Calculated properties

compound, case, functional, local magnetic moment in the atomic spheres of the Mo at 122.28 fs [μ_B], local magnetic moment in the atomic spheres of the Mo at 161.28 fs [μ_B], local magnetic moment in the atomic spheres of the Mo at 206.28 fs [μ_B], local magnetic moment in the atomic spheres of the Mo at 260.28 fs [μ_B]
"Mo(110), with half a layer of O in threefold hollows (2×1)", "recoil ejection of Mo from the surface, kick along the outward normal to the Mo atom, which has 10 Mo-Mo and 1 Mo-O bonds to the surface and lies 1.20 Å below the highest atom, 1.12 nm² cell at 0 K, one trajectory after a recoil of 9.246 eV", r2SCAN molecular dynamics, 4.29, 4.48, 4.53, 4.54